Crystal  Symmetry  System  Theory  Remark  Result
amorphous indium-gallium oxide (3:1 In:Ga)  -  O atom (bonded to 2 In and 1 Ga; 2.92 Å from the defect) at an O vacancy with one H 3.6 Å away (charge -1; as H on metal; the missing O was bonded to 3 In and 1 Ga; the metals nearest to the vacant site are Ga at 1.3 Å, In at 1.7 Å, In at 2.6 Å, In at 2.6 Å and In at 3.7 Å)  HSE06 on r2SCAN geometries  such values missed their lab check; a learned potential made the glass; metals trap two of the electrons, and in HSE06 such forms are almost never as stable as charge +1  quadrupole coupling C_Q of ¹⁷O 4.48 MHz
amorphous indium-zinc oxide (2:1 In:Zn)  -  O atom (bonded to 4 In; to 3 In without the defect; 3.92 Å from the defect) at an O vacancy (charge 0; the missing O was bonded to 3 In and 1 Zn; nearest metals Zn at 1.8 Å, In at 1.8 Å, In at 2.5 Å, In at 2.7 Å and Zn at 3.8 Å)  HSE06 on r2SCAN geometries  such values missed their lab check; a learned potential made the glass  quadrupole coupling C_Q of ¹⁷O 2.39 MHz
Si dangling bond (backed by two Si and one Ge) with added F near the interface of HfO2/SiO2 on Si0.5Ge0.5(001) strained to Si  -  interface 4: lower (001) face of Si₀.₅Ge₀.₅ abutting SiO₂, 0.6 Å into Si₀.₅Ge₀.₅  HSE06  one site in one model; the site was built around H, so may be tight; a lower structure may be missing; not checked against measurements  binding energy (positive if bound) relative to a free F atom (charge 0 before and after) 5.34 eV; binding energy (positive if bound) relative to a free F atom (Fermi level at the VBM of Si0.5Ge0.5) 5.34 eV; binding energy (positive if bound) relative to a free F atom (Fermi level at mid-gap of Si0.5Ge0.5) 5.27 eV; binding energy (positive if bound) relative to a free F atom (Fermi level at the CBM of Si0.5Ge0.5) 4.90 eV
loss of F from Al(N(CH₃)₂)2F* to form Al(N(CH₃)₂)2* + F* on the RuAl(110) facet with a mixed aluminum–ruthenium top layer  -  -  optB88-vdW//rev-vdW-DF2  this method puts whole depositions too far uphill  reaction energy (each species adsorbed separately) 1.11 eV
CO on alpha-cristobalite SiO₂(101) bearing 4.9 surface OCH₃ groups per nm²  -  coverage 0.61 per nm², reacted: C2H3O (with CH3 from the surface, on O)  ωB97M-V//r2SCAN+rVV10  not checked against measurements; other products may be lower  reactive adsorption energy from the gas (negative if exothermic) -1.20 eV
bare α-Al2O3(0001)  -  ordered monolayer of the carboxylic acid C19H38O2 (R-COOH → RCOO* + H*, R = octadecyl, H* on a surface anion), 2.56 molecules per nm², 1 per cell  rev-vdW-DF2  -  mean number of bonds to the surface 2 per molecule; mean bond length from the molecule's O to the surface's Al 1.88 Å
the reaction SiH2I2* → SiHI2* + H* on Si-terminated NiSi2(111) precovered with 5.2 CH2CHCH2 per nm²  -  1.15 nm² cell  harmonic transition-state theory on optB88-vdW//rev-vdW-DF2  the same calculation in rev-vdW-DF2 missed its lab check on clean surfaces' barriers; the surface itself rearranges; the layer rearranges into a higher form than its reference, and a lower one may exist; the layer has a lower arrangement that the search missed; the search may have missed a lower arrangement of the layer; the barrier may be too low, as DFT didn't follow the whole path  log10 of the backward rate constant in s⁻¹ (300 °C, per site at unit coverages) 4.4
InP  -  chromium incorporated on the indium sublattice, total magnetization (μB): 2 for q = +1, 3 for q = 0  r2SCAN  may be a broken-symmetry spin state  mass-weighted displacement ΔQ between the charge states (+1/0) 2.35 amu^½ Å; largest displacement of an atom between the charge states (+1/0) 0.15 Å
rutile GeO2  P42/mnm  Hg on Ge's site, charge +1, spin 1/2, about D2h symmetry, nucleus: Ge with 6 O at 1.83 to 1.91 Å, 3.5 Å from the atom with the most spin, mean of 4 alike  DD-PBE0 on HSE06 geometries  the isotropic part lacks core polarization  isotropic ⁷³Ge hyperfine coupling a 4.74 MHz; axial ⁷³Ge hyperfine coupling b (A∥ = a + 2b) -0.35 MHz
ZnO  -  complex of lithium incorporated on the zinc sublattice and silver incorporated on the zinc sublattice, ground-state configuration in each charge state  HSE06  not checked against measurements  change in formation energy at a hydrostatic volume change of -1.5% (charge 0) 50 meV; change in formation energy at a hydrostatic volume change of +1.5% (charge 0) -58 meV; change in formation energy at -2% biaxial strain in the (001) plane (charge 0) 125 meV; change in formation energy at +2% biaxial strain in the (001) plane (charge 0) -177 meV; change in formation energy at -1% strain under uniaxial stress along [100] in the most favourable orientation (charge 0) 0 meV; change in formation energy at +1% strain under uniaxial stress along [100] in the most favourable orientation (charge 0) -50 meV
the first intermediate in the aqueous cleavage of the Si-C bond of Si(OH)3-CH3 (a cluster model of a low-k organosilicate) by acid hydrolysis with H3O⁺  -  1 further explicit water, etchant at 1 mol/L, dissociative path; at this point: with the bond broken and nothing in its place  B3LYP-D4/C-PCM  -  Si-C distance (bond to the leaving group) 2.689 Å
an extra Ru atom in amorphous WO3  -  mean over cells' lowest sites  r2SCAN  not checked against measurements; a learned potential made the glass; charge or spin leaves the guest in some cells; inside a band  transition level above valence band (+1/0) 2.94 eV
3C-SiC  F-43m, no. 216  iron incorporated on the silicon sublattice, 3C polytype, charge +2, spin 1, about Td symmetry, nucleus: C with 4 Si at 1.88 to 1.90 Å, 4.74 Å from the atom with the most spin, mean of 12 alike  PBEsol on HSE06 geometries  may be spin-contaminated  isotropic ¹³C hyperfine coupling a 0.75 MHz; axial ¹³C hyperfine coupling b (A∥ = a + 2b) -0.22 MHz; net spin on the atom (in its Voronoi cell) 0.000 electrons
hexagonal La₂O₃  -  chromium incorporated on the lanthanum sublattice, charge -2, spin 5/2, about C1 symmetry, nucleus: La with 7 O at 2.39 to 2.76 Å, 5.4 Å from the atom with the most spin  PBEsol on HSE06 geometries  hardly checked against measurements for such a metal; this charge is never the stable one; the ground state is unsure; the isotropic part lacks core polarization  isotropic ¹³⁹La hyperfine coupling a 3.28 MHz; axial ¹³⁹La hyperfine coupling b (A∥ = a + 2b) 0.29 MHz
aqueous oxidation of the Si-H bond of SiH(CH3)2-H (a cluster model of hydrogen-rich SiC or SiCO) by H2O2  -  +3 explicit H2O, 1 M etchant, 1-step oxidation  LC-ωPBE-D3(BJ)/SMD//B3LYP-D4  this method missed its lab check; the change with temperature is unreliable  log10 of the Eyring rate per bond in s⁻¹ (80 °C, 1 mol/L of etchant) -13.1
Si  Fd-3m, no. 227  ordered alloy with Se substituting for 1 of 16 Si atoms, neutral Si₁₅Se supercell, space group R3m, (111)[11-2] shear, all other stress components relaxed  r2SCAN  the structure may change to another form before the highest stress; the cell distorts with no load, and only one orientation of that was followed; a metastable form, as the cell has a lower one with no load  volume change (at 12.2% shear strain) -0.3 %; volume change (at 15.8% shear strain) -0.6 %; volume change (at 19.2% shear strain) -1.1 %; volume change (at 22.8% shear strain) -1.7 %; volume change (at 26.2% shear strain) -2.4 %; volume change (at 29.8% shear strain) -3.1 %